First-principles data

r²SCAN-D4//ωB97X-D3(BJ) gives the gas-phase reaction HCl + cyclo[OSiH2OSiH2OSiH2OSiH2] → HOSiH2OSiH2OSiH2OSiH2Cl (second reactant: a molecular model of a siloxane ring of four Si; surface modeled: silica) (remark: not checked against measurements; part of the path wasn't followed, so the barrier may be higher) an activation enthalpy at 298 K (from separated reactants, singlet path) of 72.3 kJ/mol.
ωB97M-V//PBE0-D3(BJ) predicts that the gas-phase reaction SiH3(vinyl) → SiH4 + C2H2 (remark: not checked against measurements) has an activation enthalpy at 298 K (one step) of 385.3 kJ/mol, a Gibbs energy of activation at 298 K and 1 bar (one step) of 382 kJ/mol, a Gibbs energy of activation at 500 K and 1 bar (one step) of 380 kJ/mol and a Gibbs energy of activation at 700 K and 1 bar (one step) of 378 kJ/mol.
CCSD(T)//ωB97X-D3(BJ) gives the reaction ZnCl2(g) + SiH4(g) → Zn(SiH3)Cl(g) + HCl(g) (remark: not checked against measurements; its basis overbinds saddles with such heavy atoms, so the barrier is probably too low) an activation enthalpy at 298 K (from separated reactants, singlet path) of 156.9 kJ/mol.
ωB97M-V//PBE0-D3(BJ) gives the gas-phase reaction InH2(NEtMe) → InH3 + MeN=CHMe (remark: not checked against measurements) an activation enthalpy at 298 K (one step) of 128.1 kJ/mol, a Gibbs energy of activation at 298 K and 1 bar (one step) of 129 kJ/mol, a Gibbs energy of activation at 500 K and 1 bar (one step) of 129 kJ/mol and a Gibbs energy of activation at 700 K and 1 bar (one step) of 129 kJ/mol.
r²SCAN-D4//ωB97X-D3(BJ) gives the gas-phase reaction CH3C(O)OH + cyclo[OSiH2OSiH2] → CH3C(O)OSiH2OSiH2OH (second reactant: a molecular model of a siloxane ring of two Si; surface modeled: silica) (remark: not checked against measurements) an activation enthalpy at 298 K (from separated reactants, singlet path) of -40.8 kJ/mol.
r²SCAN-D4//PBE0-D3(BJ) gives the gas-phase reaction ReO3Me + HF → ReO3F + CH4 (remark: not checked against measurements; the barrier from the reactants' complex may be much higher) an activation enthalpy at 298 K (one step, from separated reactants) of 104.9 kJ/mol.
ωB97M-V//ωB97X-D3(BJ) predicts that the gas-phase protolysis MoOF4 + HN(CH3)2 → MoO(N(CH3)2)F3 + HF (remark: this method missed its lab check on activation energies) has an activation enthalpy at 298 K (from separated reactants, singlet path) of 21.2 kJ/mol.
ωB97M(2)//PBE0-D3(BJ) gives the gas-phase reaction MgCp2 + NH3 → MgCp(NH2) + CpH (remark: not checked against measurements; the saddle lies below the separated products; the barrier from the reactants' complex may be much higher) an activation enthalpy at 298 K (one step, from separated reactants) of 83.0 kJ/mol.
ωB97M-V//PBE0-D3(BJ) predicts that the gas-phase reaction Ge(OEt)4 + H2O → Ge(OH)(OEt)3 + EtOH (remark: not checked against measurements; the barrier from the reactants' complex may be much higher) has an activation enthalpy at 298 K (one step, from separated reactants) of 51.0 kJ/mol, a Gibbs energy of activation at 298 K and 1 bar (one step, from separated reactants) of 100 kJ/mol, a Gibbs energy of activation at 500 K and 1 bar (one step, from separated reactants) of 133 kJ/mol and a Gibbs energy of activation at 700 K and 1 bar (one step, from separated reactants) of 166 kJ/mol.
r²SCAN-D4//ωB97X-D3(BJ) predicts that the gas-phase reaction HfI4 + C6H5OH → Hf(OC6H5)I3 + HI (second reactant: a molecular model of a phenolic hydroxyl; surface modeled: an oxidised carbon mask, or a resist) (remark: not checked against measurements) has an activation enthalpy at 298 K (from separated reactants, singlet path) of 7.3 kJ/mol.
CCSD(T)//PBE0-D3(BJ) gives the gas-phase reaction SnBr4 + H2O → SnBr3(OH) + HBr (remark: not checked against measurements; the barrier from the reactants' complex may be much higher) an activation enthalpy at 298 K (one step, from separated reactants) of 80.3 kJ/mol.
r²SCAN-D4//PBE0-D3(BJ) gives the gas-phase reaction Sc(NiPr2)3 → ScH(NiPr2)2 + iPrN=CMe2 (remark: not checked against measurements; the saddle lies below the separated products) an activation enthalpy at 298 K (one step) of 81.7 kJ/mol.